DFT results

When monoclinic ordered IrNiGe1.5Si0.5 (Pm) is calculated with DFT (PBEsol), the average volume per atom is 14 Å³ per atom. When tetragonal NaCdAsO4 (I-4) (lattice fixed to that of NaZnAsO4) is calculated with DFT (PBEsol), the elastic constant C44 is 18.59 GPa.